Calculated properties

1. reaction WO(OH)Cl2* + H* → WOCl2* + H2O* on Si-terminated tetragonal WSi2(112): harmonic transition-state theory on optB88-vdW//rev-vdW-DF2 (remark: the same calculation in rev-vdW-DF2 missed its lab check on barriers; the saddle is only one stage's, and another may be higher; DFT didn't follow the whole path) log10 of the backward rate constant in s⁻¹ (300 °C, per site at unit coverages) 4.3
2. β-Si3N4(0001) with NH2 and NH coverages of 6.0 and 6.0 nm⁻², etch step (*N)2(*NH)Si(OH) + H2O(g) → (*N)2Si(OH)2···*NH2 (H2O adding across the Si-N back bond (to *NH), with a neighbouring group of the surface as the proton's relay), 1.50 nm² surface cell: HSE06-D3(BJ)//r²SCAN+rVV10 (remark: r2SCAN+rVV10 missed its lab check on barriers) activation barrier (from the adsorbed state) 2.13 eV, transition-state energy (relative to the separated reactants) 1.60 eV, reverse barrier 0.52 eV
3. diffusion of the Si vacancy along the metastable form of the coincidence interface of Si-terminated NiSi2(111) with N-terminated TiN(111), matched at 7:12 surface cells, rotated by 10.9°, TiN strained by -2.8% and -2.8%: RPBE (remark: the same calculation in r2SCAN missed its lab check; an idealized interface; the clean interface may be only metastable) migration barrier (along [-101]) 1.60 eV, migration barrier (along [1-21]) 1.60 eV, migration barrier in the easiest direction minus the bulk's 0.40 eV, migration barrier in the easiest direction minus the bulk's, plus the segregation energy 0.16 eV
4. amorphous HfO2 with 6.7 OH per 100 Å² of surface, inhibitor layer of imidazole (bound by imidazole + OH* → C3H3N2* + H2O), 1.19 nm² supercell: rev-vdW-DF2//r²SCAN+rVV10 (remark: r2SCAN+rVV10 missed its lab check on layers' densities and losses; one patch of a glass that a learned potential made; the full layer is unfavourable at 200 °C and 100 Pa) saturation coverage (until sites run out or further molecules gain over 0.5 eV less than the first) 3.3 molecules per nm²
5. (11-20) 180° domain wall in wurtzite ZnS, armchair polarity-inversion boundary at +4% biaxial strain across the c axis: r²SCAN+rVV10 (remark: this method missed its lab check) expansion across the wall 9 pm
6. monoclinic (P21/c) Hf0.5Zr0.5O2 with La on 6.25% of the cation sites, Si on 3.12% of the cation sites and compensating vacancies on 1.56% of the O sites, stress-free, one quasi-random Zr15Hf14La2SiO63 cell: LDA (remark: not checked against measurements) shortest edge of the pseudocubic cell 5.118 Å, middle edge of the pseudocubic cell 5.180 Å, longest edge of the pseudocubic cell 5.255 Å
7. first intermediate in the aqueous oxidation of the Ge-Si bond of GeH(SiH3)(OH)-SiH3 (a cluster model of SiGe) by H2O2, 3 further explicit waters, etchant at 1 mol/L, multistep oxidation; at this point: with the bond whole: B3LYP-D4/C-PCM Ge-Si distance (bond to the leaving group) 2.964 Å
8. gas-phase reaction Si(NEt2)4 → Si(NEt2)3 + NEt2: PBE0-D3(BJ) (remark: not checked against measurements) bond dissociation enthalpy at 298 K 383.6 kJ/mol, reaction entropy at 298 K and 1 bar 254 J/(mol K)
9. H-terminated Si(001)-(2×1) with a single Ga atom as the dimer partner of the first atom, reaction H* + H* → H2(g) (recombinative desorption) at neighbouring atoms of two dimers in one row (Si-H and Si-H), no Ga–H bond, A = 2.36 nm²: r²SCAN+rVV10 zero-point correction to the activation barrier -0.09 eV, zero-point correction to the reaction energy (to the separated products) -0.15 eV
10. amorphous SiO2 with 4.1 OH per 100 Å² of surface, reaction O-[C4H12NSi]* + MoOCl4 → O-MoCl4(O[C4H12NSi])* at a full inhibitor layer of bis(dimethylamino)dimethylsilane (bound by SiMe2(NMe2)2 + H* → SiC4H12N* + C2H7N; 2.1 per nm²), less one molecule per cell,, 1.45 nm² supercell: rev-vdW-DF2//r²SCAN+rVV10 (remark: not checked against measurements; one patch of a glass that a learned potential made; the reference layer relaxed to a lower form; the slab has a lower form) transition-state energy (relative to the separated reactants) 1.59 eV, reaction energy (from the separated reactants to the adsorbed products) 0.18 eV
11. substitutional H on an O site (H_O) in amorphous InGaZnO4 quenched at 3 K/ps, averaged over sites: DD-PBE0 + transition-state theory with r²SCAN prefactors (remark: a learned potential made the glass; not checked against measurements; in r2SCAN it would probably ionise first at some sites) log10 of the lowest-barrier hop's rate per second (charge +1, from H on metal to a hydroxyl, at 100 °C) -4.0, log10 of the lowest-barrier hop's rate per second (charge +1, from H on metal to a hydroxyl, at 250 °C) 0.9, log10 of the lowest-barrier hop's rate per second (charge +1, from H on metal to a hydroxyl, at 400 °C) 3.8
12. hexagonal Zr5Sb4 (zirconium antimonide) in P63/mcm, crystal structure from r2SCAN: r²SCAN + spin-orbit coupling product ρλ of resistivity and mean free path (constant mean free path, along a) 27.3 ×10⁻¹⁶ Ω m², product ρλ of resistivity and mean free path (constant mean free path, along c) 13.0 ×10⁻¹⁶ Ω m², product ρλ of resistivity and mean free path (constant mean free path, from the conductivity's mean over directions) 20.0 ×10⁻¹⁶ Ω m²
13. ferroelectric LN in R3c, H incorporated on the O sublattice: r²SCAN with HSE06 band edges (remark: a further charge may be stable; this method missed its lab check) highest stable charge 3 e, lowest stable charge 0.00 e
14. gaseous YCl2(NEtMe)⁺, doublet, rearranged, cation of: dichloro(ethylmethylamido)yttrium: ωB97X-D3(BJ) Hirshfeld charge on the Y atom 0.88 e, Hirshfeld charge on each Cl atom -0.23 e, Hirshfeld spin population on the Y atom 0.03, Hirshfeld spin population on each Cl atom 0.01
15. bare Si(100), with buckled dimers (p(2×2)) versus dried amorphous SiO2, with strained, exposed Si and 1.4 free OH per nm², initial uptake of PCl3 with no inhibitor, precursor at 10 Pa: transition-state theory on optB88-vdW//r²SCAN+rVV10 (no better than guessing on published processes) (remark: r2SCAN+rVV10 missed its lab check on sticking probabilities; first steps on ideal surfaces, not a film's selectivity; one patch of a glass that a learned potential made; the limits are for a further step that takes 1 s or no time; the slab has a lower form; this approach missed its lab check on selectivity; uptake on bare Si may be too high) lower limit of log10 of the uptake rate on bare Si over that on dried SiO2 (400 °C) 4.3, lower limit of log10 of the uptake rate on bare Si over that on dried SiO2 (500 °C) 4.3, lower limit of log10 of the uptake rate on bare Si over that on dried SiO2 (600 °C) 4.2, upper limit of log10 of the uptake rate on bare Si over that on dried SiO2 (400 °C) 6.7, upper limit of log10 of the uptake rate on bare Si over that on dried SiO2 (500 °C) 8.1, upper limit of log10 of the uptake rate on bare Si over that on dried SiO2 (600 °C) 8.1
16. a 3-atom Nb cluster on W(110), lowest form found, unreacted with the surface: RPBE (remark: the same calculation in r2SCAN+rVV10 missed its lab check) binding energy per atom against isolated adatoms (positive if bound) 0.31 eV, energy to detach one atom as an isolated adatom 0.55 eV, energy per atom relative to the bulk metal 0.09 eV, binding energy per atom against free atoms (positive if bound) 6.30 eV